{"formula": "first intermediate in the aqueous cleavage of the Zn-O bond of Zn(OH)(H2O)2-OGa(OH)2(H2O) (a cluster model of an oxide of In, Ga, Zn or Sn, such as IGZO or ITO) by oxalic acid", "case": "3 further explicit waters, etchant at 1 mol/L, a path on which the metal first binds the new group; at this point: with the bond whole and a new group other than water on the metal", "xc": "B3LYP-D4/C-PCM", "length of the Zn–O bond to the leaving group [angstrom]": 2.083}
{"formula": "monoclinic ZrO2", "case": "Cu-for-Zr substitution, charge -3, atom: Zr with 7 O at 1.95 to 2.32 Å, 4.1 Å from the defect", "xc": "PBEsol ΔSCF on r2SCAN geometries", "remark": "such values missed their lab check, which had only other elements; less sure, as charge may have moved towards the hole", "binding-energy shift of the Zr 3d photoemission peak from its position in the defect-free material [eV]": -0.87}
{"formula": "the aqueous equilibrium [TaO(OH)4(H2O)]⁻ + C2H2O4 ⇌ [Ta(C2O4)(OH)4]⁻ + 2 H2O", "case": "ligand, in any protonation state: oxalate", "xc": "LC-ωPBE-D3(BJ)/SMD//B3LYP-D4 with no outer waters", "remark": "not checked against measurements, and ωB97M-V/SMD's mean absolute error on binding constants is 8.1 log units", "log_10 K (25 °C)": 19.4}
{"formula": "H interstitial in an amorphous Ga-Zn mixed oxide (Ga:Zn = 1:2 by moles of metal)", "case": "averaged across sites", "xc": "DFT-HSE06", "remark": "a learned potential made the glass; not checked against measurements", "lowest single-hop barrier for proton transfer to another O, charge +1 [eV]": 0.62}